Calculated properties

Task: estimate the RPBE ΔSCF on r²SCAN+rVV10 geometries result for a surface Ru atom (bonded to 9 Ru, and to Mo of the adsorbate; 1.2 Å below the adsorbate-free surface's top heavy atom) beside reacted Mo(C6H6)2 (split into C6H6Mo (on O and Ru) and C6H6 (with no bond to the surface)) on 0.25 ML O(hcp)/Ru(0001)-(2×2) (coverage 0.99 × 10¹⁴ cm⁻²) (remark: its lab check passed, but had no case like this; other products may be lower).
Answer: Ru 3d5/2 XPS peak position on a Fermi-referenced binding-energy scale calibrated with one measured line 279.67 eV and ΔE<sub>B</sub>(Ru 3d5/2) relative to the substrate line -0.33 eV